DFT results

interstitial H near the interface of GeO2 on Ge(001), 4.2 Å into the Ge from interface 1, bonded to 2 Ge at charge +1, bonded to 1 Ge at charge -1 | HISS (remark: one site in one model; its rebonding leaves an atom further out short of a bond; the same calculation in HSE06 missed its lab check) | (+1/-1) charge transition level above the Ge VBM 0.57 eV
germanium dangling bond back-bonded to three germanium atoms near the interface of Al<sub>2</sub>O<sub>3</sub> with Ge(001), 0.5 Å into the germanium from its lower (001) interface with Al<sub>2</sub>O<sub>3</sub> (interface 2) | r²SCAN (remark: one site in one model; one charge is only metastable; the same calculation in HSE06 failed its lab check on Si and SiC) | (0/-1) charge transition level above the Ge VBM -0.12 eV
dangling bond on a germanium atom with two Ge and one O nearest neighbors, in the vicinity of the SiO<sub>2</sub>/Ge(001) interface, at a depth of 0.6 Å in the Ge from interface 1 | TASK (remark: one site in one model; one charge is only metastable; the same calculation in HSE06 failed its lab check on Si and SiC) | (+1/0) charge transition level above the Ge VBM -0.24 eV | (+1/-1) charge transition level above the Ge VBM -0.16 eV | (0/-1) charge transition level above the Ge VBM -0.08 eV
a Ge dangling bond (backed by two Ge and one O) with P in place of the Ge near the interface of HfO2 on Ge(001), 0.3 Å into the Ge from interface 2, the lower (001) face of Ge against HfO2 | TASK (remark: one site in one model; a metastable level in HSE06; includes a wider rearrangement of the stack; the same calculation in HSE06 missed its lab check) | (-1/-2) charge transition level above the Ge VBM 0.09 eV
interstitial H near the interface of pseudomorphic Ge on Si(001), 2.7 Å into the Si from interface 1, bonded to 1 Ge + 1 Si at charge +1, bonded to 1 Si at charge -1 | HISS (remark: one site in one model; one charge is only metastable; the same calculation in HSE06 missed its lab check) | (0/-1) charge transition level above the Ge VBM -0.30 eV